The (101) surface of AuAgIn4 in P4/mmm (7.6 Å film) was studied in r2SCAN, where its density of electronic states g(E) within roughly 0.2 eV on either side of the Fermi level equals 0.454 states/eV per atom. A neutral Ag vacancy in SrAg2Te2 in I4/mmm (25-atom cell) was studied in r2SCAN, where its average displacement of first-nearest-neighbor atoms away from the defect site equals -0.039 Å and its greatest distance moved by any host atom equals 0.068 Å.